Simulation summary

- transition state of the gas-phase abstraction NbH3Cp2 + CH3 → NbH2Cp2 + CH4, doublet PES: ωB97X-D3(BJ) breaking Nb–H bond length 1.76 Å, Mayer bond order of the breaking Nb–H bond 0.77, d(C–H) of the forming bond 2.00 Å, Mayer bond order of the developing carbon–hydrogen bond 0.16